rhombohedral CdLi4P2 in R3m / r2SCAN+rVV10 / theoretical minimum direct band gap 1.50 eV
rhombohedral CdAgTlSe2 in R3m / r2SCAN+rVV10 / theoretical minimum direct band gap 0.68 eV
trigonal Bi2NdLiNa2 in P3m1 / r2SCAN+rVV10 (remark: 4f levels left out) / theoretical minimum direct band gap 0.99 eV
tetragonal ordered PtSe0.25S0.75 in P-4m2 / HSE06 / theoretical minimum direct band gap 1.57 eV
tetragonal CdCsP in P4/nmm / HSE06 / theoretical minimum direct band gap 1.14 eV
monoclinic Ga2ZnCu2Te5 in C2 / HSE06 / theoretical minimum direct band gap 1.36 eV
MgBe4S5 in P21 / HSE06 / theoretical minimum direct band gap 5.05 eV
monoclinic NbTlO4 in P2/c / HSE06 / theoretical minimum direct band gap 3.68 eV